{"compound": "F6HfLiRb", "space_group": "F-43m", "method": "r²SCAN", "volume [Å³ per atom]": 15.5}